Computed values

With RPBE, we obtain for Al$_{6}$PSb$_{3}$As$_{2}$ in No. 6 (remark: doubtful: it includes the strain energy of another functional's geometry) an energy of mixing from Al6PAs5 and Al6PSb5 in the Pm structure of 23.92 meV/atom.